Simulation summary

Calculations on a substitutional La impurity at the Ba site in Ba2ScPd4Sb3 in #21 (1 in 6) with PET-MAD-S 1.6 (machine-learned potential) yield a substitution energy of -0.50 eV.

Calculations on a substitutional Se impurity at the O site (2-fold site) in Ba3CaGe2O8 in #164 (1 in 16) with SevenNet-l3i5 (machine-learned potential) yield a substitution energy of 2.85 eV.

Calculations on a substitutional P impurity at the O site in La3SnO2 in #139 (1 in 10) with r²SCAN+D3(BJ) yield a substitution energy of 4.71 eV.

Calculations on a substitutional W impurity at the Sc site in ScHfSb in #129 (1 in 8) with PET-OMAD-S (machine-learned potential) yield a substitution energy of 3.38 eV.

Calculations on S substituting for O (next to 1 Ge, 1 Hf and 1 Sn) in HfSnGe2O8 in C2/m (1 in 24) with DFT-LDA (remark: doubtful: it includes the strain energy of another functional's geometry) yield a substitution energy of 5.25 eV.

Calculations on a substitutional Na impurity at the Zr site (15-fold site) in Zr3AlC in #63 (1 in 18) with r2SCAN meta-GGA yield a substitution energy of 3.20 eV.

With PET-OMat-S (machine-learned potential), we obtain for a substitutional Zn impurity at the Al site in Ni5Al2Ge in #12 (1 in 8) a substitution energy of 0.63 eV.

Calculations on a substitutional Rb impurity at the Cs site in Cs2TaBr2I4 in #12 (1 in 8) with SevenNet-0 (machine-learned potential) yield a substitution energy of 0.22 eV.

Calculations on Ag substituting for Pt in PtPd2Ni9 in P4/mmm (1 in 4) with r2SCAN meta-GGA yield a substitution energy of 1.31 eV.

With TM, we obtain for a substitutional Au impurity at the Pt site in MgLaPt in #129 (1 in 8) a substitution energy of 0.70 eV.

With r2SCAN meta-GGA, we obtain for a substitutional N impurity at the C site in Ti3AlC in #63 (1 in 6) a substitution energy of -2.04 eV.

Calculations on a substitutional Ta impurity at the Hf site (site 4 of 4) in Hf7C3 in #166 (1 in 28) with MS0 (remark: doubtful: it includes the strain energy of another functional's geometry) yield a substitution energy of 0.41 eV.

Calculations on a substitutional Sb dopant in bcc gold (1 in 32) with r²SCAN+rVV10 yield a substitution energy of 0.63 eV.

Calculations on a substitutional Co impurity at the Ni site in LaPdNi3B in #191 (1 in 18) with DFT (PBEsol) yield a substitution energy of 0.24 eV.

With vdW-DF-cx, we obtain for C substituting for N in Sc3N2 in R-3m (1 in 14) (remark: doubtful: it includes the strain energy of another functional's geometry) a substitution energy of 3.22 eV.

With DFT (PBEsol), we obtain for a substitutional Zr impurity at the Y site in La2YSnN in #10 (1 in 6) a substitution energy of 0.66 eV.